{"compound": "clean (10-10) surface of ruthenium", "system": "reaction HfCl4 → HfCl3* + Cl* at a full inhibitor layer of (dimethylamino)trimethylsilane (bound by SiMe3(NMe2) → SiC5H14N* + ½ H2; 2.2 per nm²), less one molecule per cell,, 0.92 nm² cell", "method": "r²SCAN+rVV10", "remark": "r2SCAN+rVV10's magnetism here may be an artefact", "atoms-in-molecules (AIM) charge of the reacting Ru atom at the transition state [e]": -0.14, "atoms-in-molecules (AIM) charge of the reacting Hf atom at the transition state [e]": 2.06, "atoms-in-molecules (AIM) charge of the reacting Cl atom at the transition state [e]": -0.54}
{"compound": "disordered RuO2 layer on Ru(0001), with 3.8 OH per nm² (a model of ruthenium's native oxide)", "system": "reaction Ta(NMe2)5 → C10H29N5Ta* + H* (by C-H scission; Ta(NMe2)5 = pentakis(dimethylamido)tantalum), 1.57 nm² cell", "method": "r²SCAN+rVV10", "remark": "one patch of a glass that a learned potential made; other bonds change too", "atoms-in-molecules (AIM) charge of the reacting Ru atom at the transition state [e]": 1.20, "atoms-in-molecules (AIM) charge of the reacting C atom at the transition state [e]": 0.61, "atoms-in-molecules (AIM) charge of the reacting H atom at the transition state [e]": -0.08}